Simulation summary

Q: What does r2SCAN+SOC give for GaAlIn₂NSb₃ (space group No. 25) (remark: doubtful: the cell and its end members may not have kept one structure)?
A: The mixing energy relative to In₂Al₂NSb₃ and In₂Ga₂NSb₃ in the Pmm2 structure is 37.19 meV per atom.